First-principles data

Compound	System	Functional	Remark	Result
3C-silicon carbide	cobalt-on-carbon substitution, charge state +2, 1 unpaired electron, off-center Co, resembling a vacancy-interstitial pair, phonon-carrier scattering neglected, defect concentration 1×10²⁰ cm⁻³	r2SCAN + T-matrix and Boltzmann transport	this method missed its lab check on dopants that give free carriers; the defect's scattering is probably a little low; leaves out scattering by the defect's spin or reorientation; rough, as a distortion around the defect is nearly unstable	mean defect scattering rate of 2 THz phonons 9.9 ns⁻¹; mean defect scattering rate of 3 THz phonons 33 ns⁻¹; mean defect scattering rate of 4 THz phonons 230 ns⁻¹; mean defect scattering rate of 6 THz phonons 180 ns⁻¹; mean defect scattering rate of 8 THz phonons 180 ns⁻¹; mean defect scattering rate of 12 THz phonons 150 ns⁻¹
zinc oxide	copper-on-zinc substitution, defect conc. 1E20/cm3, q = +1, 2 unpaired e⁻, excl. free-carrier scattering	HSE06 (partly with r2SCAN force constants) + T-matrix and Boltzmann transport	the same calculation in r2SCAN missed its lab check on dopants that give free carriers; the defect's scattering is probably a little low; leaves out scattering by the defect's spin or reorientation; the change in the bonds probably reaches beyond the atoms calculated; from a small supercell, whose images affect the defect strongly; the longest shear waves are probably too slow	mean defect scattering rate of 0.5 THz phonons 0.11 ns⁻¹; mean defect scattering rate of 1 THz phonons 1.7 ns⁻¹